Q: What does HISS give for a neutral Mo vacancy (site 5 of 5) in WMo11 [Immm] (24-atom cell)?
A: The density of states within about 0.4 eV of the Fermi level is 0.471 states/eV per atom.

Q: What does rMS-RPBEl give for HfNb2B4 [Immm]?
A: The density of states within about 0.4 eV of the Fermi level is 0.175 states/eV per atom.

Task: estimate the PBEsol result for the Sn_In defect (site 2 of 2) in Sc12ZnIn3 [P4/mmm] (1 in every 6 substituted).
Answer: density of states within about 0.4 eV of the Fermi level 1.417 states/eV per atom

Task: estimate the r2SCAN result for the neutral Ga_i defect in Ti3GaC [Cmmm] (cell size N_atoms = 30) (remark: doubtful: the average over energy may be far from the value at the Fermi level itself, and can even change the other way).
Answer: density of states within about 0.4 eV of the Fermi level 0.605 states/eV per atom

Task: estimate the LDA result for Ga substituting for Co (site 4 of 4) in Co7Cu [R-3m] (14.3% Ga).
Answer: density of states within about 0.4 eV of the Fermi level 1.060 states/eV per atom, spin polarisation near the Fermi level -55.16 %, net spin moment of the cell 9.338 μB and largest spin moment on one atom 1.627 μB

Q: What does optB88-vdW give for the Sb_S defect (site 6 of 6) in TaWS3Se [Pm] (1 in every 12 substituted) (remark: doubtful: the cells may differ in a second way, such as a distortion that only some of them made, so their differences needn't come from the stated change)?
A: The density of states within about 0.4 eV of the Fermi level is 0.459 states/eV per atom.

Q: What does PBEsol give for the Al_Sn defect in CoPt9Sn2 [P4/mmm] (1 in every 4 substituted) (remark: not the ground state)?
A: The density of states within about 0.4 eV of the Fermi level is 0.843 states/eV per atom, the spin polarisation near the Fermi level is -28.17 %, the net spin moment of the cell is 7.393 μB and the largest spin moment on one atom is 2.230 μB.

Task: estimate the r2SCAN-L result for the Te_S defect (next to 3 Hf) in HfTaS2Se2 [P3m1] (1 in every 8 substituted).
Answer: density of states within about 0.4 eV of the Fermi level 0.357 states/eV per atom